Calculations on Re3S4Cl in P-1, #2 with HSE06@PBE yield a calculated band-gap energy of 1.92 eV.
Calculations on La2Y2N3F3 in Pm, #6 with DFT-LDA yield a calculated maximum gap around the Fermi energy of 1.150 eV and a calculated energy of the lowest unoccupied state relative to the highest occupied state of 1.150 eV.
Calculations on an aluminum-on-silicon substitution (next to 2 Co and 2 Ni) in Co3Ni2Si10 in C2/m, #12 (3.33% Al) with DFT (PBE) yield a density of states within about 0.4 eV of the Fermi energy of 0.239 states/eV per atom.
Calculations on an ultrathin sheet of ZrSSe with r²SCAN+rVV10 (remark: doubtful) yield an IP of 6.13 eV.
With DFT (PBEsol), we obtain for a neutral Sn-on-Nb antisite in NbSnS2 in P63/mmc (32-atom cell, from the pure elements) (remark: doubtful: it includes the strain energy of another functional's geometry) a ΔE_f of 5.17 eV.
Calculations on a (001)-oriented slab of NaTl (sodium thallide) (about 8 Å thick, with Mg for the outermost Na) with revPBE+D3(BJ) yield a density of states within about 0.2 eV of the Fermi energy of 0.668 states/eV per atom.
With SevenNet-0 (machine-learned potential), we obtain for Al3InC2O2 in P3m1, #156 a bulk modulus K of 136 GPa.
Calculations on the ordered Ga0.5Al0.5N(11-20) surface in P3m1, #156 (4.7 Å film) with DFT (PBE) yield an IP of 5.44 eV.
Calculations on the ordered Zr0.5Ti0.5C(11-20) surface in R-3m, #166 (6.4 Å film) with DFT-LDA yield an electron work function of 3.27 eV.
Calculations on the (111) surface of Fe (iron) in Fm-3m, #225 (21.6 Å film) with DFT (PBE) (remark: doubtful) yield an electron work function of 4.61 eV. As measured, Fe (bcc, Im-3m) has a work function of 4.81 eV (single crystal, (111) face, photoemission).
Calculations on SnGeSeS3 in P1, #1 with DFT (PBEsol) yield a mean interatomic distance between selenium and its 2 nearest neighbouring atoms of 2.451 Å.
Calculations on a neutral vacant oxygen site (next to 1 Ge and 2 Ti) in GeTiO4 in Cmmm, #65 (24-atom cell) with DFT (PBEsol) yield a calculated maximum gap around the Fermi energy of 1.106 eV and a calculated energy of the lowest unoccupied state relative to the highest occupied state of 1.106 eV.
Calculations on In2Ga4Se3S3 in Cm with PET-OMAD-S+D3(BJ) (machine-learned potential) yield a VRH shear modulus G of 21.32 GPa, a Young's modulus (Voigt–Reuss–Hill average) of 53.85 GPa and a Poisson's ratio (Voigt–Reuss–Hill average) of 0.263.
With MACE-MPA-0 (machine-learned potential), we obtain for Ti2N2O in Cmc21 a bulk modulus K of 69 GPa.
With MS2, we obtain for an ultrathin sheet of BP (boron phosphide) an IP of 5.20 eV.
With DFT (PBE), we obtain for the B1 yttrium antimonide(001) surface (15.3 Å film) an electron work function of 4.15 eV.